Computed values

amorphous HfO2 with 6.7 OH per nm², surface Hf atom (bonded to 6 O, and to F of the adsorbate; 3.3 Å below the adsorbate-free surface's top heavy atom; one of 2 alike) beside intact adsorbed TaF5, coverage 0.84 per nm² by r2SCAN ΔSCF on r2SCAN+rVV10 geometries (remark: its lab check passed, but had no case like this; one small patch, and a learned potential made the glass; less sure for a transition metal in a compound) → binding energy offset of the hafnium 4f7/2 photoemission peak from the substrate's own peak 0.26 eV, Hf 4f7/2 XPS shift due to initial-state effects, measured from the substrate's own peak 0.15 eV, core-hole screening contribution to the Hf 4f7/2 BE shift relative to the substrate signal 0.11 eV